First-principles data

At the r²SCAN level, the (0001) surface plane of Rh3Ni13Mg6Si7 [R3m] (treated as non-magnetic) shows a surface formation energy of 1.74 J m-2.

According to HSE, CuAg2PS4 [I-42m] has a formation enthalpy of -0.28 eV/atom.

At the r²SCAN level, FeGe16Si6O44(PO4) [P1] (remark: the magnetic order is undecided) shows a net magnetization of 0.07 Bohr magnetons per atom.

According to HSEsol, AlLuSr2Li4SiN6 [Cm] has a theoretical band-gap energy of 3.51 eV.

At the r²SCAN level, Pb3Sr3KCl13 [R3] shows a net magnetization of 0.00 Bohr magnetons per atom.

At the r²SCAN level, WV13Ta6S38 [P-3] shows a rigidity modulus of 32 GPa and a Young's modulus of 76 GPa.

According to r²SCAN, the (100) surface plane of HgBaSe2 [Pca21] has a surface formation energy of 0.33 J m-2.

At the r²SCAN level, the (01-12) surface of AuCrO2 [R-3m] shows an ionization potential of 4.66 eV.

According to r²SCAN, Zn7Mg3Te2O16 [C2221] has a calculated density of 5.56 g/cc, a formation energy with respect to competing phases of 13 meV/atom and an E_coh per atom of 4.16 eV/atom.

At the r²SCAN level, Mo6Ga2KN9 [P-6m2] shows a theoretical band-gap energy of 0.00 eV.

At the r²SCAN level, calcium-ferrite-type CaGa2O4 [Pnma] shows a formation enthalpy of -2.44 eV/atom.

According to r²SCAN, Sb2SiO5 [C2/c] has a formation enthalpy of -1.98 eV/atom.